- BaSnV2O7 (Pc): r2SCAN+rVV10 shear modulus 20 GPa, E-modulus 51 GPa